{"compound": "hydroxylated monoclinic HfO2(-111), with 2.3 terminal OH and 2.3 bridging OH per nm²", "system": "N atom (bonded to 2 C and Zr, and to Hf of the surface; one of 2 alike) of intact adsorbed Zr(NMe2)4, coverage 0.76 per nm²", "method": "PBEsol ΔSCF on r2SCAN+rVV10 geometries", "remark": "not checked against measurements; at best metastable, as a reacted form is lower", "N 1s binding energy shift with respect to N bound to 2 C and one Zr in gas-phase TDMAZr [eV]": -0.09}
{"compound": "crystalline Si3Ge (P-4m2) with 7.5×10²⁰ cm⁻³ of Ga impurities at 2.08% Si-site occupancy", "system": "ordered alloy, periodic array of neutral dopants, site beside 2 Si and 2 Ge, at the undoped r2SCAN lattice, site symmetry mm2", "method": "DFT-r2SCAN", "remark": "not checked against measurements; another form is close in energy, and other methods may prefer it", "SOC-induced change in E_VBM − EF (undoped host, rigid-band approximation, same hole concentration) [eV]": 0.036}